Simulation summary

| compound | space group | case | theory | remark | formation energy E_f [eV] |
|---|---|---|---|---|---|
| Al₂WO₆ | P4₂/mnm | neutral missing oxygen atom, under O-rich conditions, 8j site with fractional coordinates 0.3, 0.3, 0.33 | r²SCAN | - | 5.5 |
| Sc₃RuSi₃ | Pnma | neutral missing scandium atom, Wyckoff position 4c at (0.1, 0.25, 0.42), Sc-rich limit | r²SCAN | - | 3.5 |
| La₃Ni₄Ge₄ | Immm | neutral missing lanthanum atom, under La-rich conditions, 4j site with fractional coordinates 0.5, 0, 0.35 | r²SCAN | - | 4.4 |
| Sc2GeTe | P63/mmc | neutral Ge vacancy, Ge-rich | r²SCAN | - | 2.5 |
| ZnIn₂SnP₄ | I4̄2m | neutral missing indium atom, under indium-rich conditions | r²SCAN | ends as P on In's site beside a vacancy of P | 3.4 |
| Gd₂Zn(SO₄)₂(TeO₃)₂ | P1̄ | neutral missing oxygen atom, under O-rich conditions, 2i site with fractional coordinates 0.13, 0.77, 0.93 | r²SCAN | - | 2.8 |
| calcium magnesium nitride (CaMg₂N₂) | P3̄m1 | neutral missing magnesium atom, under magnesium-rich conditions | r²SCAN | - | 4.3 |
| ordered In₀.₇₅Al₀.₂₅Sb | P4̄3m | neutral missing aluminum atom, under aluminum-rich conditions | r2SCAN+rVV10 | - | 2.6 |
| Y2Si2O7 | P21/m | neutral Y vacancy, Y-rich | r²SCAN | - | 16.4 |
| Hf6Pd7Ga16 | Fm-3m | neutral Ga vacancy, site 32f at 0.12 0.12 0.12, Ga-rich | r²SCAN | ends as Pd on Ga's site beside a vacancy of Pd | 0.0 |
| samarium dihydride (SmH₂) | Fm3̄m | neutral missing hydrogen atom, under hydrogen-rich conditions | r²SCAN | - | 1.6 |
| Ba₂Y(CO₃)₂F₃ | Pbcn | neutral missing carbon atom, under carbon-rich conditions | r²SCAN | - | 6.8 |